First-principles data

Calculations on Sc4Rh12P (Im-3m) with r2SCAN yield a real part of the relative permittivity at 633 nm of -4.7 and an imaginary part of the dielectric function at 633 nm of 21. Calculations on InGa2 (Cmmm, no. 65) with r2SCAN yield a real part of the relative permittivity at 633 nm of -51 and an imaginary part of the dielectric function at 633 nm of 21. With r²SCAN+rVV10, we obtain for Ba2CuSb2 (C2/m, no. 12) a real part of the relative permittivity at 633 nm of 11 and an imaginary part of the dielectric function at 633 nm of 14. Calculations on Nb3BAs (Cmcm, no. 63) with r2SCAN yield a real part of the relative permittivity at 633 nm of 2.3 and an imaginary part of the dielectric function at 633 nm of 22. With r2SCAN, we obtain for PdPt6Ge (Fmmm, no. 69) a real part of the relative permittivity at 633 nm of -15 and an imaginary part of the dielectric function at 633 nm of 23. With r2SCAN, we obtain for Mg4IrCu (I422, no. 97) a real part of the relative permittivity at 633 nm of -6.1 and an imaginary part of the dielectric function at 633 nm of 15. With r2SCAN, we obtain for Pd6AuSb (P-6m2, no. 187) a real part of the relative permittivity at 633 nm of -6.3 and an imaginary part of the dielectric function at 633 nm of 20. Calculations on Ag4SbSe (P4/mmm, no. 123) with r2SCAN yield a real part of the relative permittivity at 633 nm of 1.7 and an imaginary part of the dielectric function at 633 nm of 12. With r2SCAN, we obtain for Zr3PdIn4 (P4/mmm, no. 123) a real part of the relative permittivity at 633 nm of 1.9 and an imaginary part of the dielectric function at 633 nm of 17. With r2SCAN, we obtain for CrNi3Sb4 (P-3m1) a real part of the relative permittivity at 633 nm of -3.8 and an imaginary part of the dielectric function at 633 nm of 18. With r²SCAN+rVV10, we obtain for SrZr4Se8 (R-3m, no. 166) a real part of the relative permittivity at 633 nm of 9.3 and an imaginary part of the dielectric function at 633 nm of 5.3. Calculations on YNi2Sn2 (P4/nmm, no. 129) with r2SCAN yield a real part of the relative permittivity at 633 nm of -1.1 and an imaginary part of the dielectric function at 633 nm of 11. Calculations on Sr3Ga2Si3 (Cmcm, no. 63) with r2SCAN yield a real part of the relative permittivity at 633 nm of 6.6 and an imaginary part of the dielectric function at 633 nm of 13. With r2SCAN, we obtain for SrMgAu4Zn2 (R-3m, no. 166) a real part of the relative permittivity at 633 nm of -16 and an imaginary part of the dielectric function at 633 nm of 12. Calculations on SrRu4Ge6 (I-42m) with r2SCAN yield a real part of the relative permittivity at 633 nm of 12 and an imaginary part of the dielectric function at 633 nm of 12. Calculations on RbPt3 (Pmmn, no. 59) with r2SCAN yield a real part of the relative permittivity at 633 nm of -9.5 and an imaginary part of the dielectric function at 633 nm of 9.7. Calculations on Nb4AuZnC2 (P-6m2, no. 187) with r2SCAN yield a real part of the relative permittivity at 633 nm of 4.2 and an imaginary part of the dielectric function at 633 nm of 21. Calculations on Mg4Pd3Ag (R-3m, no. 166) with r2SCAN yield a real part of the relative permittivity at 633 nm of -11 and an imaginary part of the dielectric function at 633 nm of 3.8. Calculations on ZnAl3 (R-3m, no. 166) with r2SCAN yield a real part of the relative permittivity at 633 nm of -45 and an imaginary part of the dielectric function at 633 nm of 34. With r2SCAN, we obtain for LaNiCuIn2 (P4/nmm) a real part of the relative permittivity at 633 nm of -3.2 and an imaginary part of the dielectric function at 633 nm of 14. With r2SCAN, we obtain for ordered Mg2.5Zn0.5Ag2 (P4/mmm, no. 123) a real part of the relative permittivity at 633 nm of -22 and an imaginary part of the dielectric function at 633 nm of 17. Calculations on BaMg2Pt2 (I4/mmm, no. 139) with r2SCAN yield a real part of the relative permittivity at 633 nm of 1.1 and an imaginary part of the dielectric function at 633 nm of 11. Calculations on BaRuIrP2 (I-4m2) with r2SCAN yield a real part of the relative permittivity at 633 nm of 5.3 and an imaginary part of the dielectric function at 633 nm of 17. Calculations on Mg8Ga2Ge (C2/m, no. 12) with r2SCAN yield a real part of the relative permittivity at 633 nm of -10 and an imaginary part of the dielectric function at 633 nm of 36.